Computed values

Q: What does r2SCAN+rVV10 give for a 4-atom Au cluster on the bare α-Al2O3(0001) surface (most stable horizontal arrangement) (remark: the flat form isn't level)?
A: The smallest Au-Au separation within the cluster is 2.52 Å, the d_min to surface O is 2.12 Å, the overall charge state of the cluster from Bader charge analysis is -0.22 e, the net spin magnetization of the cluster by Hirshfeld partitioning is 0.0 μB and the E_adh (vs. isolated cluster at its as-adsorbed geometry, positive if bound) is 3.48 eV.

Q: What does LAK give for V3B2 (P4/mbm) (r2SCAN structure)?
A: The a-axis ρ₀λ figure of merit in the constant-mean-free-path approximation is 17.5 ×10⁻¹⁶ Ω m², the (ρ₀λ)_c, constant mean free path is 10.2 ×10⁻¹⁶ Ω m² and the constant-mean-free-path ρλ (harmonic mean over the three principal axes) is 14.1 ×10⁻¹⁶ Ω m².